Computed values

| formula | symmetry | theory | bulk modulus [GPa] |
|---|---|---|---|
| CuGeP | Cc | r2SCAN+rVV10 | 82 |
| Li3AlN2 | Ia-3 | r²SCAN | 112 |
| lithium lanthanum titanium oxide LiLa3TiO7 | P21 | r²SCAN | 99 |
| barium vanadium oxide BaV6O16 | P-1 | r2SCAN+U | 41 |
| potassium thallium bromide KTlBr4 | Pnna | r2SCAN+rVV10 | 14 |
| sodium lithium sulfide NaLiS | P63/mmc | r2SCAN+rVV10 | 36 |
| Ta-Fe-Ru compound TaFe3Ru4 | P-6m2 | r²SCAN | 224 |
| ordered Sb2Te1.5Se1.5 | Cm | r2SCAN+rVV10 | 32 |